Computed values

Task: estimate the LDA result for Co10NiIr (P3m1).
Answer: density of states within about 0.4 eV of the Fermi level 1.116 states/eV per atom, spin polarisation near the Fermi level -39.84 % and largest spin moment on one atom 1.689 μB

Q: What does PBEsol give for ordered Fe2As0.5P0.5 (P4mm)?
A: The density of states within about 0.4 eV of the Fermi level is 0.998 states/eV per atom and the largest spin moment on one atom is 1.917 μB.

Task: estimate the PBEsol result for Co10Pd5Ni (Pm).
Answer: density of states within about 0.4 eV of the Fermi level 0.951 states/eV per atom, spin polarisation near the Fermi level -66.70 % and largest spin moment on one atom 1.865 μB

Task: estimate the r2SCAN result for Mo3VS7Se (P3m1).
Answer: density of states within about 0.4 eV of the Fermi level 0.109 states/eV per atom, spin polarisation near the Fermi level -46.65 % and largest spin moment on one atom 0.963 μB

Q: What does PBE+D3(BJ) give for Hf3V2Se10 (P-3m1)?
A: The density of states within about 0.4 eV of the Fermi level is 0.406 states/eV per atom, the spin polarisation near the Fermi level is 60.40 % and the largest spin moment on one atom is 1.232 μB.

Q: What does optB86b-vdW give for La7Pd3 (P6_3mc)?
A: The density of states within about 0.4 eV of the Fermi level is 1.253 states/eV per atom.

Task: estimate the WC result for Au2CuSn3 (C2/m) (-3.6% (100) biaxial strain).
Answer: density of states within about 0.4 eV of the Fermi level 0.366 states/eV per atom

Q: What does WC give for YOs4Sb12 (Im-3) (remark: doubtful)?
A: The density of states within about 0.4 eV of the Fermi level is 0.338 states/eV per atom.

Q: What does LDA give for Mo3Ru3Al5 (Cm) (+1.2% (001) biaxial strain)?
A: The density of states within about 0.4 eV of the Fermi level is 0.734 states/eV per atom, the energy relative to the unstrained cell is 3.093 meV/atom and the mean in-plane stress, positive in tension is 2.681 GPa.

Task: estimate the optB88-vdW result for IrPtNi6Si8 (Pm) (-2.4% (001) biaxial strain).
Answer: density of states within about 0.4 eV of the Fermi level 0.288 states/eV per atom

Task: estimate the PBE result for VSnTe4 (P-3m1).
Answer: density of states within about 0.4 eV of the Fermi level 0.918 states/eV per atom and largest spin moment on one atom 0.000 μB

Task: estimate the PBE result for PdNi7Si8 (Pm) (-1% biaxial strain in the (010) plane).
Answer: density of states within about 0.4 eV of the Fermi level 0.292 states/eV per atom, energy relative to the unstrained cell 1.140 meV/atom and mean in-plane stress, positive in tension -1.303 GPa

Q: What does LDA give for Fe6CoPt5 (P4/mmm) (using the Fe6CoNi5 cell parameters) (remark: doubtful)?
A: The density of states within about 0.4 eV of the Fermi level is 1.303 states/eV per atom, the spin polarisation near the Fermi level is 5.36 % and the largest spin moment on one atom is 1.557 μB.

Q: What does PW91 give for CoAl (P-3m1)?
A: The density of states within about 0.4 eV of the Fermi level is 0.857 states/eV per atom and the largest spin moment on one atom is 1.079 μB.

Q: What does PBEsol give for Pt3Ni5Ge3Si5 (Pm) (+1% biaxial strain in the (001) plane)?
A: The density of states within about 0.4 eV of the Fermi level is 0.298 states/eV per atom, the energy relative to the unstrained cell is 2.057 meV/atom and the mean in-plane stress, positive in tension is 2.504 GPa.

Task: estimate the r2SCAN result for Mn2GaAl (Pmmm) (spins alternating (100) planes).
Answer: density of states within about 0.4 eV of the Fermi level 0.654 states/eV per atom and largest spin moment on one atom 3.123 μB

Task: estimate the PBEsol result for Ta5ZrC3Si3 (Cm).
Answer: density of states within about 0.4 eV of the Fermi level 0.407 states/eV per atom

Q: What does PBE give for MnIn4 (Im-3m)?
A: The density of states within about 0.4 eV of the Fermi level is 0.397 states/eV per atom and the largest spin moment on one atom is 2.314 μB.

Task: estimate the LDA result for HfW2TiO8 (Cmm2).
Answer: density of states within about 0.4 eV of the Fermi level 0.455 states/eV per atom

Task: estimate the r2SCAN result for C14 ScMn2 (P6_3/mmc).
Answer: density of states within about 0.4 eV of the Fermi level 1.049 states/eV per atom

Task: estimate the PBE result for Hf6TaSi7 (C2/m).
Answer: density of states within about 0.4 eV of the Fermi level 0.347 states/eV per atom

Task: estimate the PBEsol result for Sn4GeSi7 (Cm) (-1% uniaxial strain along [010]).
Answer: density of states within about 0.4 eV of the Fermi level 0.169 states/eV per atom, energy relative to the unstrained cell 0.545 meV/atom and uniaxial stress, positive in tension -0.638 GPa

Task: estimate the PBE result for Ti3Ta5C4 (P3m1) (-0.5% uniaxial strain along [0001]) (remark: doubtful: the average over energy may be far from the value at the Fermi level itself, and can even change the other way).
Answer: density of states within about 0.4 eV of the Fermi level 0.616 states/eV per atom

Task: estimate the PBE result for TiNbAlC (P-6m2) (ordering with P-6m2 symmetry, 0% of pairs unlike).
Answer: density of states within about 0.4 eV of the Fermi level 0.367 states/eV per atom